Formula & Symmetry & Method & K_0 [GPa] & experiment \\
\hline
ordered WGe0.5Si1.5 & Aem2 & MACE-MPA-0 (machine-learned potential) & 271 & - \\
ordered Ta0.5Nb0.5C & P-6m2 & DFT-PBEsol & 299 & - \\
molybdenum iridium oxide MoIrO4 & P2_1/c & PET-OMat-S (machine-learned potential) & 221 & - \\
Ru2CoPtAl4 & P4/mmm & DFT-PBEsol & 209 & - \\
yttrium scandium aluminum nitride Y2ScAl3N6 & C2/m & PET-MAD-S 1.6 (machine-learned potential) & 191 & - \\
BiAsSb6Se12 & Pm & MACE-MPA-0+D3(BJ) (machine-learned potential) & 36 & - \\
CsAuO & I4/mmm & DFT-PBEsol & 26 & - \\
LaCsNF & R3m & DFT-PBE & 49 & - \\
ordered Hf1.5Zr1.5N4 & R-3m & PET-OMat-S (machine-learned potential) & 200 & - \\
K4Ag2SbBi & Amm2 & PET-MAD-S 1.6 (machine-learned potential) & 17 & - \\
tin silicide SnSi5 & Pm & MACE-MPA-0 (machine-learned potential) & 79 & - \\
ordered TaAs0.5P0.5 & Imm2 & SevenNet-l3i5 (machine-learned potential) & 185 & - \\
Sn2SiGeO8 & Immm & DFT-PBE & 190 & - \\
α-cristobalite germanium dioxide & - & MACE-MPA-0 (machine-learned potential) & 18 & GeO2 (rutile, P42/mnm): bulk modulus 265 GPa \\
GaAlSc4Y2N8 & Cmmm & DFT-PBEsol & 197 & - \\
scandium tantalum carbide ScTaC2 & R-3m & PET-OMAD-S (machine-learned potential) & 225 & - \\